DFT results

Within SevenNet-0 (machine-learned potential), InGaAlSb3 (Cm) is found to have a shear modulus (Hill average) of 14.02 GPa, a Young's modulus (Hill average) of 37.75 GPa, a Poisson's ratio (Hill average) of 0.346, a Vickers hardness (empirical estimate) of 2.117 GPa, a longitudinal speed of sound in a polycrystal of 3.466 km/s and a transverse speed of sound in a polycrystal of 1.682 km/s.

Within MACE-MPA-0 (machine-learned potential), ordered Mg0.5Hg0.25Cd0.25Se (P3m1) is found to have a shear modulus (Hill average) of 15.24 GPa, a Young's modulus (Hill average) of 40.81 GPa, an elastic constant C11 of 63.93 GPa, an elastic constant C12 of 35.84 GPa, an elastic constant C13 of 27.64 GPa and an elastic constant C33 of 70.90 GPa.

W2Fe3P (P6_3/mmc) was studied in PET-OMat-S (machine-learned potential), where its shear modulus (Hill average) equals 107.2 GPa, its Young's modulus (Hill average) equals 280.5 GPa, its elastic constant C11 equals 401.3 GPa, its elastic constant C12 equals 186.3 GPa, its elastic constant C13 equals 163.4 GPa and its elastic constant C33 equals 371.7 GPa.

AlB4P4Sb (Imm2) was studied in MACE-MPA-0 (machine-learned potential), where its shear modulus (Hill average) equals 53.54 GPa, its Young's modulus (Hill average) equals 139.6 GPa, its Poisson's ratio (Hill average) equals 0.303, its Vickers hardness (empirical estimate) equals 8.085 GPa, its longitudinal speed of sound in a polycrystal equals 7.232 km/s and its transverse speed of sound in a polycrystal equals 3.842 km/s.

ordered ZnSn0.5Si0.5O3 (R3) was studied in rigid-ion Morse (force field), where its shear modulus (Hill average) equals 95.92 GPa, its Young's modulus (Hill average) equals 250.9 GPa, its elastic constant C11 equals 372.6 GPa, its elastic constant C12 equals 146.9 GPa, its elastic constant C13 equals 135.5 GPa and its elastic constant C33 equals 378.9 GPa.

Ga2Au2Sn (P3m1) was studied in PET-MAD-S 1.6 (machine-learned potential), where its shear modulus (Hill average) equals 4.37 GPa, its Young's modulus (Hill average) equals 12.87 GPa, its elastic constant C11 equals 83.67 GPa, its elastic constant C12 equals 69.80 GPa, its elastic constant C13 equals 70.60 GPa and its elastic constant C33 equals 86.34 GPa.

TaW5Cr (Fmm2) was studied in MACE-MPA-0 (machine-learned potential), where its shear modulus (Hill average) equals 132.1 GPa, its Young's modulus (Hill average) equals 350.7 GPa, its Poisson's ratio (Hill average) equals 0.327, its longitudinal speed of sound in a polycrystal equals 5.456 km/s, its transverse speed of sound in a polycrystal equals 2.765 km/s and its elastic Debye temperature equals 367.6 K.

MoRu6Co (Cmm2) was studied in MACE-MPA-0 (machine-learned potential), where its shear modulus (Hill average) equals 165.2 GPa, its Young's modulus (Hill average) equals 421.9 GPa, its Poisson's ratio (Hill average) equals 0.277, its longitudinal speed of sound in a polycrystal equals 6.836 km/s, its transverse speed of sound in a polycrystal equals 3.798 km/s and its elastic Debye temperature equals 525.1 K.

Within SevenNet-0 (machine-learned potential), MgMn2Al5 (I4/mmm) is found to have a shear modulus (Hill average) of 24.82 GPa, a Young's modulus (Hill average) of 67.70 GPa, a highest zone-centre vibration of the computed cell of 304.9 cm⁻¹, a Poisson's ratio (Hill average) of 0.364, a longitudinal speed of sound in a polycrystal of 5.586 km/s and a transverse speed of sound in a polycrystal of 2.584 km/s.

Ca3PbSe4 (I4/mmm) was studied in PET-OMat-S (machine-learned potential), where its shear modulus (Hill average) equals 29.82 GPa, its Young's modulus (Hill average) equals 74.36 GPa, its highest zone-centre vibration of the computed cell equals 196.5 cm⁻¹, its energy relative to the P4/mmm order equals -2.494 meV/atom, its Poisson's ratio (Hill average) equals 0.247 and its longitudinal speed of sound in a polycrystal equals 4.276 km/s.

Within PET-MAD-S 1.6+D3(BJ) (machine-learned potential), AlB4N5 (I-4m2) is found to have a shear modulus (Hill average) of 277.7 GPa, a Young's modulus (Hill average) of 646.2 GPa, an elastic constant C11 of 760.8 GPa, an elastic constant C12 of 13.45 GPa, an elastic constant C13 of 169.2 GPa and an elastic constant C33 of 659.8 GPa.

Ta2Cr3Ni (R-3m) was studied in PET-OMat-S (machine-learned potential), where its shear modulus (Hill average) equals 79.20 GPa, its Young's modulus (Hill average) equals 211.8 GPa, its elastic constant C11 equals 326.3 GPa, its elastic constant C12 equals 183.9 GPa, its elastic constant C13 equals 150.0 GPa and its elastic constant C33 equals 334.3 GPa.

ScPt6Zn (P4/mmm) was studied in SevenNet-l3i5 (machine-learned potential), where its shear modulus (Hill average) equals 64.95 GPa, its Young's modulus (Hill average) equals 176.1 GPa, its elastic constant C11 equals 265.6 GPa, its elastic constant C12 equals 173.5 GPa, its elastic constant C13 equals 170.5 GPa and its elastic constant C33 equals 267.5 GPa.

Within EAM (force field), CoAgCuAl (Pmmm) (remark: doubtful: it relaxed to a cell whose proportions differ from the given one's by over 8%) is found to have a shear modulus (Hill average) of 42.00 GPa, a Young's modulus (Hill average) of 113.7 GPa, a Poisson's ratio (Hill average) of 0.353, a longitudinal speed of sound in a polycrystal of 5.003 km/s, a transverse speed of sound in a polycrystal of 2.382 km/s and an elastic Debye temperature of 327.7 K.

Within PBEsol, Cd3Hg3S2Te4 (P3m1) is found to have a shear modulus (Hill average) of 13.66 GPa, a Young's modulus (Hill average) of 37.23 GPa, an elastic constant C11 of 63.62 GPa, an elastic constant C12 of 37.97 GPa, an elastic constant C13 of 31.99 GPa and an elastic constant C33 of 77.01 GPa.

CuMnZrS4 (Imma) was studied in PET-OMat-S (machine-learned potential), where its shear modulus (Hill average) equals 22.62 GPa, its Young's modulus (Hill average) equals 60.16 GPa, its Poisson's ratio (Hill average) equals 0.330, its longitudinal speed of sound in a polycrystal equals 4.605 km/s, its transverse speed of sound in a polycrystal equals 2.320 km/s and its elastic Debye temperature equals 289.9 K.

LiVPtZn (F-43m) (on the lattice of LiNbPtZn) was studied in r²SCAN, where its shear modulus (Hill average) equals 54.10 GPa, its Young's modulus (Hill average) equals 137.8 GPa, its elastic constant C11 equals 137.5 GPa, its elastic constant C12 equals 83.18 GPa and its elastic constant C44 equals 85.62 GPa.

Within PET-OMat-S (machine-learned potential), ZrPd7Pt (Imm2) is found to have a shear modulus (Hill average) of 58.75 GPa, a Young's modulus (Hill average) of 158.0 GPa, a Poisson's ratio (Hill average) of 0.345, a longitudinal speed of sound in a polycrystal of 4.540 km/s, a transverse speed of sound in a polycrystal of 2.208 km/s and an elastic Debye temperature of 294.4 K.

Within PBEsol, SrSe2 (C2/c) is found to have a shear modulus (Hill average) of 17.16 GPa, a Young's modulus (Hill average) of 45.16 GPa, a Poisson's ratio (Hill average) of 0.316, a longitudinal speed of sound in a polycrystal of 3.626 km/s, a transverse speed of sound in a polycrystal of 1.883 km/s and an elastic Debye temperature of 206.4 K.

MnCoF6 (R-3) was studied in CHGNet 0.3.0 (machine-learned potential), where its shear modulus (Hill average) equals 22.16 GPa, its Young's modulus (Hill average) equals 52.79 GPa, its elastic constant C11 equals 51.53 GPa, its elastic constant C12 equals 0.39 GPa, its elastic constant C13 equals 27.51 GPa and its elastic constant C33 equals 66.16 GPa.

Within MACE-MPA-0 (machine-learned potential), CaLa2GeO6 (R-3) is found to have a shear modulus (Hill average) of 47.66 GPa, a Young's modulus (Hill average) of 125.4 GPa, an elastic constant C11 of 203.9 GPa, an elastic constant C12 of 75.83 GPa, an elastic constant C13 of 63.00 GPa and an elastic constant C33 of 207.0 GPa.

ordered HgS0.5Se0.25Te0.25 (P-4m2) was studied in r²SCAN, where its shear modulus (Hill average) equals 8.61 GPa, its Young's modulus (Hill average) equals 24.43 GPa, its elastic constant C11 equals 75.46 GPa, its elastic constant C12 equals 32.08 GPa, its elastic constant C13 equals 45.15 GPa and its elastic constant C33 equals 59.21 GPa.

Within MACE-MPA-0 (machine-learned potential), Zr2OsSi2 (C2/m) (using the Zr2FeSi2 cell parameters) is found to have a shear modulus (Hill average) of 103.9 GPa, a Young's modulus (Hill average) of 272.7 GPa, a Poisson's ratio (Hill average) of 0.312, a longitudinal speed of sound in a polycrystal of 6.546 km/s, a transverse speed of sound in a polycrystal of 3.419 km/s and an elastic Debye temperature of 451.7 K.

Mg4ZnS4Se (R3m) was studied in SevenNet-0 (machine-learned potential), where its shear modulus (Hill average) equals 22.51 GPa, its Young's modulus (Hill average) equals 59.22 GPa, its elastic constant C11 equals 89.71 GPa, its elastic constant C12 equals 38.12 GPa, its elastic constant C13 equals 32.56 GPa and its elastic constant C33 equals 95.74 GPa.